Li2PtH2 (Immm, #71) by GGA-PBEsol => phonon-limited resistivity at 300 K along the best direction, with spin-orbit coupling 4.30 μΩ cm, ratio of the highest to the lowest resistivity by direction, with spin-orbit coupling 21.85, phonon-limited resistivity at 77 K by Ziman's formula, with spin-orbit coupling 1.04 μΩ cm, rise of the phonon-limited resistivity with temperature at 300 K, with spin-orbit coupling 0.455 % per K, Drude lifetime of the electrons at 300 K, with spin-orbit coupling 40.8 fs, plasma energy in PBEsol, with spin-orbit coupling 4.00 eV
La2IrAs (Fm-3m, #225) by r2SCAN+rVV10 => energy of formation -0.9 eV per atom